Computed values

SnSe2 (space group P21/c) by PBE0 => theoretical smallest direct gap 3.111 eV; vs experiment: SnSe2 (CdI2 type, P-3m1): smallest direct gap 1.62 eV (single crystal, 300 K, forbidden direct transitions, optical absorption edge)